Computed values

1. Be10HfZr [P6/mmm]: PET-OMAD-S (machine-learned potential) second-order elastic constant C$_{44}$ 147.4 GPa, maximum phonon frequency at Γ (simulation cell) 721.5 cm⁻¹, mixing energy relative to Be$_{5}$Zr and Be$_{5}$Hf in the P6/mmm structure 0.028 meV per atom, ν$_{H}$ 0.156, polycrystalline longitudinal sound velocity 7.113 km s⁻¹, v$_{t}$ (polycrystal) 4.542 km s⁻¹